According to PBE0-D3(BJ)//ωB97X-D3(BJ), the electron-impact fragmentation of NiHI gas into the cation NiH⁺ and the atomic anion I⁻ (remark: not checked against measurements) has an Eth (thermochemical, 0 K) of 7.87 eV.
At the ωB97M-V//ωB97X-D3(BJ) level, the addition reaction MoO2Br2 + H2 → Mo(OH)2Br2 in the gas phase shows an Eckart transmission coefficient at 100 °C for the highest-energy transition state of the singlet path of 540, an Eckart transmission coefficient at 200 °C for the highest-energy transition state of the singlet path of 12, an Eckart transmission coefficient at 300 °C for the highest-energy transition state of the singlet path of 4.1 and an Eckart transmission coefficient at 400 °C for the highest-energy transition state of the singlet path of 2.6.
At the rev-vdW-DF2 level, layer of N adatoms on the Si-terminated (10-12) surface of NbSi2 (cell cross-section 1.53 nm^2) (remark: the surface itself rearranges) shows a work function for an areal density of 2.0 adsorbates per nm² of 4.89 eV, a mean Bader charge per adsorbate at 2.0 per nm² of -1.77 e, a work function for an areal density of 3.9 adsorbates per nm² of 4.83 eV, a mean Bader charge per adsorbate at 3.9 per nm² of -1.86 e, a work function for an areal density of 5.9 adsorbates per nm² of 4.83 eV and a mean Bader charge per adsorbate at 5.9 per nm² of -1.88 e.
At the HSE06 on r2SCAN geometries level, an O atom (bonded to 3 Ga at 1.85 to 2.09 Å) in amorphous Ga2O3 (quenched, defect-free, sample ID 1) (remark: such values missed their lab check; a learned potential made the glass) shows an oxygen-17 quadrupolar coupling C_Q of 5.20 MHz.
At the HSE06-D3(BJ)//r2SCAN+rVV10 level, the etch step (*Si)SiI3 → *SiI + SiI2(g) (SiI2 leaving) on H-terminated Si(111) (one H per surface Si atom) (supercell cross-section 1.15 nm²) (remark: its k-points omit Γ, so the gap may be too wide) shows a bottom of the slab's unoccupied states relative to vacuum at the end of the step, with any evolved gas removed of -3.61 eV.
According to ωB97M-V/SMD//B3LYP-D4, the fourth transition state in the aqueous cleavage of the Si-N bond of Si(NH2)(OH)2-NHSiH3 (a cluster model of silicon nitride) by water (helped by H3PO4) (3 further explicit waters, etchant at 1 mol/L, associative path; at this point: Si-N breaks) has a Si(central)–N(leaving) Wiberg index of 0.14, a q_IAO(central Si) of 1.90 e and an IAO charge on the leaving N of -1.00 e.
According to HSE06, nitrogen vacancy near the Al2O3/GaN(0001) interface (GaN side of interface 2, the N-face (000-1) of GaN facing Al2O3, 3.5 Å in, 4 Ga neighbours) (remark: one site in one model; this method missed its lab check; includes rebonding) has a configuration-coordinate difference ΔQ between the +1 and -1 charge states of 6.6 amu^½ Å.
According to PBE0-D3(BJ)//ωB97X-D3(BJ), gaseous Ir(SiH3)(CO)3 (name: tricarbonyl(silyl)iridium) (remark: not checked against measurements) has a vertical IP of 8.72 eV, an adiabatic ionization energy (AIE) of 8.34 eV, an E(neutral) − E(anion) with both at the neutral equilibrium geometry of 1.59 eV, an adiabatic electron affinity (AEA) of 2.04 eV and a vertical electron detachment energy of the anion of 2.73 eV.
At the r2SCAN+rVV10 level, an F atom (no bond to the surface; accepting 3 H bonds from N) of reacted hexafluorobutadiene (split into C4HF5 (with H from the slab, on N) and F (with no bond to the surface)) on AlN(0001) surface with 3/4 of the topmost Al atoms terminated by NH2 and the remaining 1/4 by NH3 (coverage = 1.00/nm2) (remark: the slab has an unscreened polarization field; other products may be lower) shows a min. accepted H-bond length (H···A, donor N) of 1.31 Å and a height above the topmost non-hydrogen atom of the adsorbate-free surface of 1.8 Å.
At the HSE06 on r2SCAN+rVV10 geometries level, an unsupported 6-cation-layer Hf0.5Zr0.5O2 (010) slab cleaved from the monoclinic P21/c phase (Hf and Zr ordered on alternate planes, bare 2×1 slab) (remark: not checked against measurements; the k-mesh can miss a band edge) shows a mean ionization potential (IP) of the top and bottom surfaces of 9.02 eV, an electron affinity E_vac − EC (avg. of both sides) of 3.77 eV and a computed band gap Eg (counting any surface states) of 5.24 eV.
At the DD-RSH-CAM level, As incorporated on the Si sublattice (AsSi) in ordered Ge0.25Si0.75 (P-4m2) (ordered alloy, Wyckoff position 2g with 2 Si and 2 Ge neighbors at an average distance of 2.38 Å) (remark: a less sure level; may be too deep; this method missed its lab check) shows a trap level Et − Ev (1+/0) of 0.74 eV and a trap depth Ec − Et (1+/0) of 0.16 eV.
At the ωB97X-D3(BJ) level, gaseous Mg(thd)2⁻ (doublet, anion of: bis(2,2,6,6-tetramethyl-3,5-heptanedionato)magnesium) shows a zero-point vibrational energy of 15.362 eV.
According to r2SCAN, an O atom (bonded to 2 In and 1 Ga at 1.89 to 2.21 Å) in low-density amorphous structure of InGaZnO4 at 5.24 grams per cubic centimetre (quenched, defect-free, sample ID 2) (remark: such values missed their lab check; a learned potential made the glass) has an oxygen-17 quadrupolar coupling C_Q of 6.34 MHz and an asymmetry ηQ of the quadrupole coupling tensor of 0.24.
According to binary-encounter-Bethe (BEB) theory on Hartree-Fock orbitals with an ωB97M-V threshold, gaseous RuCl3(OH) (name: trichloro(hydroxo)ruthenium) (remark: not checked against measurements; Hartree-Fock's electronic state may differ from DFT's) has a total ionisation cross section σ_ion for 10 eV electrons of 0.0271 Å², a total ionisation cross section σ_ion for 12 eV electrons of 0.270 Å², a total ionisation cross section σ_ion for 15 eV electrons of 1.42 Å², a total ionisation cross section σ_ion for 20 eV electrons of 4.64 Å², a total ionisation cross section σ_ion for 30 eV electrons of 9.34 Å² and a total ionisation cross section σ_ion for 50 eV electrons of 13.5 Å².
According to r2SCAN, a Ga atom (with a share of the trapped electrons; neighbours O at 1.82, 1.86 and 1.90 Å; nearest metal In at 2.60 Å; 3.54 Å from the defect) at an O vacancy holding one H (charge -1; as H on metal; the missing O was bonded to 1 In, 1 Ga and 1 Zn; nearest metals Zn at 1.8 Å, In at 2.3 Å, Ga at 2.8 Å, Zn at 3.2 Å and Ga at 3.5 Å) in a-In–Ga–Zn–O with cation ratio In:Ga:Zn = 1:3:2 (remark: such values missed their lab check; a learned potential made the glass; metals trap two of the electrons, and in HSE06 such forms are almost never as stable as charge +1; includes a lasting rearrangement of the glass; the sign means little, as η is near 1) has a nuclear quadrupole coupling constant C_Q of ⁷¹Ga of 12.8 MHz and an asymmetry ηQ of the quadrupole coupling tensor of 0.97.
At the LDA level, perovskite SrTiO3 with 1 Sr replaced by Cd in a supercell of 8 formula units (stress-free P-4m2 crystal, a ≤ b ≤ c along the pseudocubic cell edges) (remark: not checked against measurements) shows an a of 3.836 Å, a cell parameter along the b axis of 3.836 Å, a lattice parameter c of 3.851 Å, a cell volume per formula unit of 56.67 Å^3 and an average M–X–M angle between connected octahedra of 164.1 degrees.